compound & symmetry & system & method & remark & result \\
\hline
ZnInGaO$_4$ & R3m, #160 & B substituting for Ga (B$_\text{Ga}$), ordered model, neutral & DFT-HSE06 & its small supercell probably lowers the symmetry & distance from B to O (the 5th nearest O) 3.26 Å; stretching force constant between B and O (the 5th nearest O) -0.8 eV/Å² \\
MgO & Fm$\bar{3}$m, #225 & B interstitial (B$_\text{i}$), charge +3 & DFT-PBEsol & - & distance from B to O (the 4 nearest O) 1.50 Å; stretching force constant between B and O (the 4 nearest O) 7.9 eV/Å²; distance from B to Mg (the 4 nearest Mg) 2.17 Å; stretching force constant between B and Mg (the 4 nearest Mg) 8.3 eV/Å² \\
bixbyite In2O3 & Ia-3 & B on In's site, C2-symmetric In site, neutral, B relaxed off the site, like an interstitial beside a vacancy & DFT-PBEsol & - & distance from B to O (the 5th nearest O among the neighbors of B and of its starting site) 3.11 Å; stretching force constant between B and O (the 5th nearest O among the neighbors of B and of its starting site) -0.6 eV/Å²; distance from B to O (the 6th nearest O among the neighbors of B and of its starting site) 3.37 Å; stretching force constant between B and O (the 6th nearest O among the neighbors of B and of its starting site) -0.6 eV/Å² \\